Calculated properties

SCAN gives tetragonal Be$_2$SSe (P$\bar{4}$m2) (under biaxial strain of +1% in the (100) plane) a volume per atom of 16.0 Å³/atom.
HSE06 predicts that Ga2AlBP4 (P3m1) (+3% biaxial strain in the (10-10) plane) has a volume per atom of 19.0 Å³/atom.